unmodified rhodium (111), ordered monolayer of the alkyne C20H38 (R-C≡CH → RCC* + ½ H2, R = octadecyl); optB88-vdW on rev-vdW-DF2 geometries (remark: this kind of calculation missed its lab check); grafting density σ with minimum energy per molecule (σ = 4.02, 4.6 or 5.36): 4.02 molecules/nm²
bare Pt(111), ordered monolayer of the carboxylic acid C13H23F3O2 (R-COOH → RCOO* + ½ H2, R = 12,12,12-trifluorododecyl); optB88-vdW on rev-vdW-DF2 geometries (remark: this kind of calculation missed its lab check); grafting density σ with minimum energy per molecule (σ = 3.75, 4.28 or 5): 3.75 molecules/nm²
bare rutile SnO2(110), ordered monolayer of the amine C18H39N (R-NH2 → RNH2*, R = octadecyl); r2SCAN+rVV10 on rev-vdW-DF2 geometries (remark: this kind of calculation missed its lab check; sensitive to the slab's thickness; at one density or more, not every molecule is bonded to the surface); grafting density σ with minimum energy per molecule (σ = 2.33, 3.11 or 4.66): 2.33 molecules/nm²
bare ZrN(100), ordered monolayer of the phosphonic acid C4H11O3P (R-PO(OH)2 → RPO3H* + ½ H2, R = butyl); r2SCAN+rVV10 on rev-vdW-DF2 geometries (remark: this kind of calculation missed its lab check); grafting density σ with minimum energy per molecule (σ = 3.18, 3.82 or 4.77): 3.18 molecules/nm²
unmodified gold (111), ordered monolayer of the amine C8H19N (R-NH2 → RNH2*, R = octyl); rev-vdW-DF2 (remark: this kind of calculation missed its lab check; without the herringbone reconstruction; at one density or more, not every molecule is bonded to the surface); grafting density σ with minimum energy per molecule (σ = 3.92, 4.58 or 5.49): 5.49 molecules/nm²
unmodified aluminum (111), ordered monolayer of the thiol C6H6S (R-SH → RS* + ½ H2, R = phenyl); optB88-vdW on rev-vdW-DF2 geometries (remark: this kind of calculation missed its lab check); grafting density σ with minimum energy per molecule (σ = 3.63, 4.15 or 4.84): 3.63 molecules/nm²
unmodified copper (110), ordered monolayer of the thiol C10H5F17S (R-SH → RS* + ½ H2, R = 1H,1H,2H,2H-perfluorodecyl); r2SCAN+rVV10 on rev-vdW-DF2 geometries (remark: this kind of calculation missed its lab check; without the metal adatoms that real thiolates bind); grafting density σ with minimum energy per molecule (σ = 2.79, 3.19 or 3.72): 2.79 molecules/nm²
unmodified rhenium (0001), ordered monolayer of the thiol C18H38S (R-SH → RS* + ½ H2, R = octadecyl); BEEF-vdW on rev-vdW-DF2 geometries (remark: this kind of calculation missed its lab check); grafting density σ with minimum energy per molecule (σ = 3.81, 4.36 or 5.08): 3.81 molecules/nm²
unmodified RuAl (110) surface, ordered monolayer of the amine C12H27N (R-NH2 → RNH2*, R = dodecyl); rev-vdW-DF2 (remark: this kind of calculation missed its lab check; r2SCAN+rVV10's magnetism here may be an artefact); grafting density σ with minimum energy per molecule (σ = 3.19, 3.99 or 5.32): 3.19 molecules/nm²
4H-SiC(0001) surface with 1 ML OH (one per outermost Si atom), ordered monolayer of the silanetriol C7H10O3Si (O-H* + R-Si(OH)3 → O-Si(OH)2R* + H2O, R = benzyl); BEEF-vdW on rev-vdW-DF2 geometries (remark: this kind of calculation missed its lab check; on the hexagonally stacked one of this polytype's two terraces; the silanes aren't cross-linked); grafting density σ with minimum energy per molecule (σ = 3.49, 4.07 or 4.88): 3.49 molecules/nm²
bare Pd(111), ordered monolayer of the thiol C4H10S (R-SH → RS* + ½ H2, R = butyl); rev-vdW-DF2 (remark: this kind of calculation missed its lab check; r2SCAN+rVV10's magnetism here may be an artefact); grafting density σ with minimum energy per molecule (σ = 3.81, 4.36 or 5.09): 3.81 molecules/nm²
bare θ-TaN(0001), ending in Ta, ordered monolayer of the thiol C8H18S (R-SH → RS* + ½ H2, R = octyl); r2SCAN+rVV10 on rev-vdW-DF2 geometries (remark: this kind of calculation missed its lab check); grafting density σ with minimum energy per molecule (σ = 3.84, 4.48 or 5.38): 4.48 molecules/nm²
unmodified AlN (101̄0) surface, ordered monolayer of C6H6O (R-OH → RO* + H*, R = phenyl, H* on a surface anion); r2SCAN+rVV10 on rev-vdW-DF2 geometries (remark: this kind of calculation missed its lab check); grafting density σ with minimum energy per molecule (σ = 2.59, 3.24 or 4.32): 3.24 molecules/nm²
bare monoclinic HfO2(-111), ordered monolayer of the carboxylic acid C12H25NO2 (R-COOH → RCOO* + H*, R = 11-aminoundecyl, H* on a surface anion); optB88-vdW on rev-vdW-DF2 geometries (remark: this kind of calculation missed its lab check); grafting density that minimizes the energy per molecule (candidates 2.29 and 4.58): 2.29 molecules/nm²
bare Ga₂O₃(010) in its β phase, ordered monolayer of the amine C6H7N (R-NH2 → RNH2*, R = phenyl); rev-vdW-DF2 (remark: this kind of calculation missed its lab check); grafting density σ with minimum energy per molecule (σ = 1.46, 2.91 or 4.37): 1.46 molecules/nm²